First-principles data

brownmillerite-type In2Sr2O5
functional: DD-r2SCANH with spin-orbit coupling
calculated band gap: 3.37 eV

orthorhombic (NH4)2Mg3(SO4)3(OH)2·2H2O (Cmc2_1)
functional: r2SCAN+rVV10
calculated band gap: 5.92 eV

orthorhombic AgZr3N (Cmcm)
functional: hybrid DFT (HSE06)
calculated band gap: 0.00 eV

tetragonal Ga8PtHo2 (P4/mmm)
functional: DFT (r2SCAN)
remark: 4f levels left out
calculated band gap: 0.00 eV

monoclinic CrBaTeO6 (C2)
functional: hybrid DFT (HSE06)
calculated band gap: 2.89 eV

monoclinic ZnMg2Te3 (Cc)
functional: hybrid DFT (HSE06)
calculated band gap: 2.87 eV

cubic Bi3SmO6 (Ia-3)
functional: hybrid DFT (HSE06)
remark: 4f levels left out
calculated band gap: 3.63 eV

monoclinic CdHgO2 (C2/m)
functional: hybrid DFT (HSE06)
calculated band gap: 1.94 eV

trigonal ScY2N3 (P-3m1)
functional: hybrid DFT (HSE06)
calculated band gap: 0.98 eV

monoclinic Ba8Zn7TcC8O24F16 (Pm)
functional: hybrid DFT (HSE06)
calculated band gap: 2.50 eV

trigonal Rb3KTe2O6 (P-3m1)
functional: hybrid DFT (HSE06)
calculated band gap: 4.72 eV

rhombohedral Co4BaO8 (R-3m)
functional: hybrid DFT (HSE06)
calculated band gap: 2.43 eV